We ran rVV10 on CeNaP2Se6 (P2_1/c) and found that its spin moment of Ce is 0.99 μB.